First-principles data

reaction Ir(MeCp)* + O* → Ir(cyclo[C(CH2)CHCHCHCH])* + OH* on Ir(111) / harmonic transition-state theory on RPBE//rev-vdW-DF2 (remark: the barrier may be too low, as DFT didn't follow the whole path) / log10 of the forward rate constant in s⁻¹ at 200 °C, per site at unit coverages -1.3 / log10 of the forward rate constant in s⁻¹ at 300 °C, per site at unit coverages 1.0 / log10 of the forward rate constant in s⁻¹ at 400 °C, per site at unit coverages 2.7 / log10 of the reverse reaction rate per site in s⁻¹ at unit coverages and 300 °C 7.9
HfAl2O5 in non-crystalline form, reaction Hf-O + H2O → Hf-OH + H-O of one molecule with one Hf-O bond, min. found across such bonds / r2SCAN+rVV10 (remark: this method missed its lab check on reaction energies; a learned potential made the glass; the search is unsure in glasses with a metal; the attacked bond doesn't fully break) / net reaction energy E_rxn (reference: molecule in vacuum and empty glass matrix, negative values favorable) -1.50 eV
free-standing (011) slab of polar orthorhombic (Pca21) ZrO2 with 8 cation layers, 1 adsorbed H2O per face in a 38 Å² cell, negative face given 1 H⁺ taken from the positive face, polar direction c / one-shot HSE06 on r2SCAN+rVV10 orbitals and geometries (remark: this method missed its lab check; sensitive to the arrangement of H; the k-mesh can miss a band edge) / ionization energy from the bulk VBM at the positive polar surface 8.00 eV / E_vac − E_VBM(bulk) at the negative polar surface 7.88 eV
bare Ru(0001) vs. methylated a-SiO2 as a SiOCH model (2.8 nm⁻² Si-CH3, 1.4 nm⁻² OH), initial uptake of tricarbonyl(trimethylenemethane)ruthenium after the inhibitor acetic acid (100 Pa; a layer with a one-molecule gap in each cell wherever it stays, which leaves SiOCH with none), p_precursor = 10 Pa / transition-state theory on rev-vdW-DF2//r2SCAN+rVV10 (no better than guessing on published processes) (remark: this method missed its lab check on sticking probabilities; first steps on ideal surfaces, not a film's selectivity; one patch of a glass that a learned potential made; the limits are for a further step that takes 1 s or no time; the slab may have a lower form; this approach missed its lab check on selectivity; uptake on Ru(0001) is rough; uptake on SiOCH may be too low) / lower bound on the orders of magnitude by which uptake is faster on Ru(0001) than on SiOCH at 250 °C -12.6 / lower bound on the orders of magnitude by which uptake is faster on Ru(0001) than on SiOCH at 350 °C -10.7 / upper limit of the log10 uptake-rate ratio Ru(0001)/SiOCH at 250 °C -10.2 / upper limit of the log10 uptake-rate ratio Ru(0001)/SiOCH at 350 °C -6.5
the aqueous equilibrium [Al(H2O)6]³⁺ + C2H4NO2⁻ ⇌ [Al(C2H4NO2)(H2O)4]²⁺ + 2 H2O, ligand, in any protonation state: acetohydroxamate / ωB97M-V/C-PCM//B3LYP-D4 with no outer waters (remark: the same calculation in ωB97M-V/SMD missed its lab check) / log₁₀ K_bind (25 °C) 35.8
unimolecular gas-phase decomposition of Au(CO) to Au + CO / B2GP-PLYP-D3(BJ)//ωB97X-D3(BJ) (remark: not checked against measurements) / BDE(0 K) 0.63 eV
OSG network (SiCOH) of composition Si22C22O33H66 with as many CH3 groups as silicon atoms, reaction Si-CH3 + H2 → Si-H + CH4 of one molecule with one Si-CH3 bond, representative scissile bond of 1.84 Å, attacked Si center bearing 3 O and 1 C, departing C bearing 3 H and 1 Si, angled 111°, 111° and 111° from that bond / rev-vdW-DF2 on r2SCAN+rVV10 geometries (remark: not checked against measurements; the glass is a bond-switching model) / initial-state energy (molecule next to the bond) referenced to the free gas and the bare glass -0.12 eV
unsupported 5-cation-layer Hf0.5Zr0.5O2 (-111) slab cleaved from the monoclinic P21/c phase, Hf planes alternating with Zr planes, HCl coverage: 3 per 44 Å² cell on each face / r2SCAN+rVV10 (remark: not checked against measurements) / tensile surface stress along the 6.73 Å in-plane lattice vector (compression negative) -2.78 N/m / surface stress ⊥ 6.73 Å cell edge (+ tensile, − compressive) -2.93 N/m / shear surface stress along the 6.73 Å cell edge (absolute value) 0.42 N/m
monoclinic HfO2 [P21/c], As on O's site, on the O site with 3 Hf neighbours at a mean 2.08 Å, net spin 1 μB at charge +2 and 0 μB at charge +1, in a metastable form at charge +1 / HISS (remark: it has rearranged away from the named sites; one charge is never the lowest (negative U); such values missed their lab check) / PL FWHM (0 K, electron capture, initial charge +2) 0.52 eV
H interstitial in amorphous In-Ga-Zn-O (In:Ga:Zn = 2:1:2), structure 5, 161 atoms per cell / HSE06 (relaxed in HSE06) + transition-state theory with r2SCAN prefactors (remark: a learned potential made the glass; the activation energy is too high, to judge by measurements) / Ea(D) of the defect (q = +1, 100–400 °C) 1.38 eV / lg(D0 / cm² s⁻¹), charge state +1, Arrhenius fit over 100–400 °C -1.3
gas-phase reaction ZnH(OEt) → Zn + EtOH / ωB97M-V//PBE0-D3(BJ) (remark: not checked against measurements) / one-step enthalpy of the transition state relative to the reactants at 298 K 269.7 kJ/mol / one-step Gibbs energy of the transition state relative to the reactants at 298 K and 1 bar 267 kJ/mol / one-step Gibbs energy of the transition state relative to the reactants at 500 K and 1 bar 266 kJ/mol / one-step Gibbs energy of the transition state relative to the reactants at 700 K and 1 bar 265 kJ/mol
magnesium monoxide [Fm-3m], coherent (111) twin boundary with cations at the boundary plane, image separation of 30 Å / TASK on r2SCAN geometries (remark: not checked against measurements) / theoretical narrowing of the energy gap Eg 0.623 eV / VBM shift relative to the perfect crystal 0.017 eV / conduction band offset relative to the perfect crystal (positive upward) -0.606 eV
reaction of adsorbed Si2H6 with adsorbed F to form adsorbed SiH3SiH2 and adsorbed HF on the Si-terminated (112) surface of MoSi2 in the tetragonal structure / rev-vdW-DF2 (remark: not checked against measurements) / ΔrE for separately adsorbed species 0.82 eV
PbZrO3 [Pbam], Na on Zr's site / DFT-r2SCAN (remark: this charge state isn't settled) / Na–O nearest-neighbour bond length for charge -1 2.25 Å / Na displacement from the ideal lattice site, charge state -1 0.16 Å / Na–O nearest-neighbour bond length for charge -3 2.21 Å / Na displacement from the ideal lattice site, charge state -3 0.10 Å
gaseous GeH3Cl⁺, doublet, cation of: chlorogermane / ωB97X-D3(BJ) / maximum Hirshfeld spin population on a single H atom 0.23 / Hirshfeld spin population ρ_spin(Cl) 0.59
amorphous TiO2 with 4.1×10¹⁴ OH/cm², reaction AcOH → OAc* + H* (by O-H scission; AcOH = acetic acid), 1.46 nm² surface unit cell / r2SCAN+rVV10 (remark: one patch of a glass that a learned potential made) / dTS(H–O) of the bond formed in the reaction 1.10 Å / dTS(O–Ti) of the bond formed in the reaction 3.09 Å / dTS(O–H) of the bond cleaved in the reaction 1.35 Å / lower bound on ν_imag of the transition state 96 cm⁻¹